the aqueous cleavage of the Si-O bond of Si(OH)2-O in the ring Si(OH)2O(SiH2O)4 (a cluster model of SiO2) by water (helped by H3PO4), 3 further explicit waters, etchant at 1 mol/L, an alternative to the lowest path found, associative path; PBE0-D3(BJ)/SMD//B3LYP-D4 (remark: this method missed its lab check); Gibbs energy barrier at 25 °C (largest rise from the reactants or any minimum reached first): 82.4 kJ/mol